Computed values

Ca2CuZn [#38] was studied in r2SCAN, where its states at the Fermi level equals 0.62 per eV per atom. Hg3RuF6 [#162] was studied in r2SCAN, where its states at the Fermi level equals 0.18 per eV per atom. Within r2SCAN, SrRhGa4 [#63] is found to have a states at the Fermi level of 0.39 per eV per atom. Within r2SCAN, Ti2BiS [R-3m] is found to have a states at the Fermi level of 0.79 per eV per atom. Within r2SCAN, Y3Rh2Ir [#123] is found to have a states at the Fermi level of 0.36 per eV per atom. YPd4Sn [#55] was studied in r2SCAN, where its states at the Fermi level equals 0.47 per eV per atom. La3Ga4Si6 [#164] was studied in r2SCAN, where its states at the Fermi level equals 0.44 per eV per atom. SrRu4P3 [P4/mmm] was studied in r2SCAN, where its states at the Fermi level equals 0.64 per eV per atom. SrCaLa2Te4 [#10] was studied in r2SCAN+rVV10, where its states at the Fermi level equals 0.47 per eV per atom. Within r2SCAN, La2AgAl2 [C2/m] is found to have a states at the Fermi level of 0.56 per eV per atom. Sc2CrRu5B2 [#127] was studied in r2SCAN, where its states at the Fermi level equals 0.61 per eV per atom. Y2AuZn2 [C2/m] was studied in r2SCAN, where its states at the Fermi level equals 0.79 per eV per atom.